SCC-DFTB (tight binding) run on silver (Ag), (111)-oriented surface, film thickness 16.8 Å finished: surface energy γ = 1.1 J/m2 [expt.: Ag (Fm-3m): mean surface energy = 1.14 J/m²]
rVV10 run on W3MoS8 in P-6m2, hexagonal, neutral W vacancy defect (Vac_W) (site 1 of 2), pure-element reservoirs, 36-atom supercell finished: defect formation energy = 5.2 eV
DFT (PBE) run on CaNi2O4 in I41/a finished: net magnetization = 0.3 μ_B/atom
DFT (LDA) run on MgZnO2 in P3m1, Ga substituting for Zn (site 3 of 3), 11.1% Ga finished: computed widest band gap in the vicinity of the Fermi level = 1.069 eV, computed energy separation between the highest filled and lowest empty states = 0.000 eV [expt.: Mg0.5Zn0.5O (alloy): band gap = 4.5 eV (film, metastable solid solution)]
DFT (PBEsol) run on Al5P3As2 in Cm finished: unit cell dimension a = 6.803 Å, b = 3.928 Å, c-axis length = 16.20 Å
DFT (PBEsol) run on MnZn in Pm-3m, cubic, (110)-oriented surface, film thickness 10.4 Å finished: surface energy γ = 1.9 J/m2
DFT (LDA) run on ZnTe in F-43m finished: computed widest band gap in the vicinity of the Fermi level = 1.298 eV, computed energy separation between the highest filled and lowest empty states = 1.298 eV [expt.: band gap = 2.28 eV (cubic, 300 K, direct)]
DFT (PBEsol) run on ZnSb2O4 in P42/mbc, Sn substituting for Sb, 1 in 8 (remark: doubtful) finished: net spin magnetic moment per cell = 1 μ_B
DFT (PBEsol) run on zirconium nitride (ZrN), film, in (10-10) orientation,, approx. thickness 8 Å, Ti instead of the outermost Zr finished: vacuum work function = 2.6 eV
DFT (PBEsol) run on ZnAg5Sb2 in C2, monoclinic, two solute atoms far from each other finished: density of states N(E) averaged over approximately EF ± 0.4 eV = 0.296 states/eV per atom
DFT (PBE) run on Ti2IrCo2Al in Amm2, orthorhombic, (010)-oriented surface, film thickness 3.8 Å finished: density of states N(E) averaged over approximately EF ± 0.2 eV = 0.707 states/eV per atom
PET-MAD-S 1.6 (machine-learned potential) run on Cd2HgSeTe2 in P3m1, trigonal finished: arithmetic mean of the Voigt and Reuss shear moduli = 11.89 GPa, polycrystalline Young's modulus (Hill) = 32.50 GPa, C11 = 60.72 GPa, C12 = 31.78 GPa, C13 = 28.87 GPa, C33 = 66.83 GPa
DFT (PBE) run on nickel oxide (NiO) in R-3m, rhombohedral, N dopant on an O site (N_O), 1 in every 14 substituted finished: net spin magnetic moment per cell = 0.997 μ_B, maximum site-projected spin moment = 1.395 μ_B
PBE+D4 run on B4Sb3P in P-43m, cubic finished: volume per atom = 16 A^3/atom
DFT (r2SCAN) run on alumina (Al2O3) in R-3, rhombohedral finished: computed widest band gap in the vicinity of the Fermi level = 6.923 eV, computed energy separation between the highest filled and lowest empty states = 6.923 eV [expt.: Al2O3 (α (sapphire), R-3c): band gap = 8.8 eV]
DFT (PBEsol) run on Cd4SSeTe2 in Cm, monoclinic, (010)-oriented surface, film thickness 4.4 Å finished: avg. NN distance rNN = 2.565 Å, slab thickness between the outermost nuclei = 3.029 Å, shortest nearest-neighbor distance = 2.455 Å
DFT (PBE) run on TiGe2O6 in C2 (remark: doubtful) finished: orientationally averaged effective hole mass (harmonic average) = 4.412 mₑ
MACE-MPA-0+D3(BJ) (machine-learned potential) run on AgCuGa2Se4 in I-4, neutral Ga vacancy (site 2 of 2), 32-atom cell, from the pure elements finished: defect formation energy = 2.5 eV
HSEsol run on SnGe4Se2Te3 in Cm, monoclinic, neutral Te vacancy defect (Vac_Te) (site 1 of 3), 30-atom simulation cell finished: computed widest band gap in the vicinity of the Fermi level = 0.549 eV, computed energy separation between the highest filled and lowest empty states = 0.549 eV
DFT (PBEsol) run on GaAlN2 in P3m1, trigonal, neutral native Al interstitial (Al_i), 32-atom simulation cell, +1.6% equibiaxial strain parallel to (0001) (remark: doubtful) finished: net spin magnetic moment per cell = 0.055 μ_B, maximum site-projected spin moment = 0.007 μ_B
rSCAN run on In3P2As in P-3m1, trigonal, Se dopant on a P site (Se_P), 1 in every 8 substituted (remark: doubtful: it includes the strain energy of another functional's geometry) finished: energy of substitution = -1.3 eV
DFT (PBE) run on Ge5Si7 in R3, rhombohedral (remark: doubtful: it includes the strain energy of another functional's geometry) finished: ΔHf = 0.0 eV per atom
MACE-MPA-0 (machine-learned potential) run on ScCoSi in Pnma, orthorhombic, (010)-oriented surface, film thickness 4.0 Å finished: surface energy γ = 1.8 J/m2
HSE06@PBE run on BiSb3Se2Te4 in Pm, sheet, 2 layers finished: ionisation energy = 4.9 eV